Calculated properties

* InSnAu4 (#146), external pressure of 8 GPa: PBE computed band gap 0.00 eV
* TiSiO4 (P321): PBE0 computed band gap 6.17 eV
* 2H-AlN, (0001)-plane biaxial strain: -0.75%: HSE06@PBE computed band gap 5.55 eV; vs observed: unstrained AlN (2H, P63mc): band gap 6.2 eV (300 K)
* WTaS2Te2 (#8), uniaxial [010] strain of +3%: optB88-vdW computed band gap 0.00 eV